DFT results

compound & system & functional & longest distance from Hf to its first shell of neighbours [Å] & mean transverse strain [%] \\
\hline
monoclinic HfO$_{2}$ & +2.4% uniaxial strain along [010] & GGA-PBE & 2.292 & -0.925 \\